| formula | space group | case | method | remark | specific surface energy [J/m^2] |
|---|---|---|---|---|---|
| Cd4SeTe3 | Cm | (010) surface, 4.6 Å film | PBEsol | doubtful: it includes the strain energy of another functional's geometry | 0.3 |
| InN (101̄0) surface | - | 12.4 Å slab | revPBE+D3(BJ) | doubtful: it includes the strain energy of another functional's geometry | 1.6 |
| Ti₂SiGe (100) surface | Pmn2₁ | 9.2 Å slab | BLYP | - | 1.2 |
| GeSiCSn (112̄0) surface | P3m1 | 7.5 Å slab | PBE | - | 0.8 |
| TiW₂ (0001) surface | P3̄m1 | 8.2 Å slab | PET-MAD-S 1.6 (machine-learned potential) | - | 4.1 |
| cinnabar-type HgTe (101̄0) surface | - | 17.8 Å slab | BLYP | doubtful: it includes the strain energy of another functional's geometry | 0.1 |
| HfTiSi₂ (100) surface | Pmn2₁ | 3.7 Å slab | revPBE | doubtful: it includes the strain energy of another functional's geometry | 1.9 |
| Zn₃SSeTe (112̄0) surface | P3m1 | 8.1 Å slab | MACE-MPA-0 (machine-learned potential) | - | 0.2 |
| MoGeSi (100) surface | I4mm | 9.8 Å slab | PET-MAD-S 1.6 (machine-learned potential) | - | 2.4 |
| HfZrTiN₃ (010) surface | Imm2 | 9.0 Å slab | r2SCAN | - | 1.6 |
| TaNbAsP | Imm2 | (100) surface, 5.0 Å film | PET-MAD-S 1.6 (machine-learned potential) | - | 2.6 |
| Al₅PAs₄ (112̄0) surface | R3m | 8.0 Å slab | PBE+D3(BJ) | doubtful: it includes the strain energy of another functional's geometry | 1.0 |